| Compound | Case | Theory | Remark | net areal density of Ru atoms added per cycle at 200 °C [atoms/nm²] | net areal density of Ru atoms added per cycle at 300 °C [atoms/nm²] | net areal density of Ru atoms added per cycle at 400 °C [atoms/nm²] |
|---|---|---|---|---|---|---|
| thermal ALD of Ru on Ru(0001) from Ru(acac)3, then O2, then H2 | doses: 10 Pa for 2 s then 100 Pa for 10 s then 100 Pa for 10 s, with 5 s purges, acac: acetylacetonate | a mean-field microkinetic model on rev-vdW-DF2 (worse than guessing on published processes) | this model missed its lab check; the model has no sink for the precursor's carbon, so any that stays limits growth; self-limited growth | 1.1 | 1.3 | 0.93 |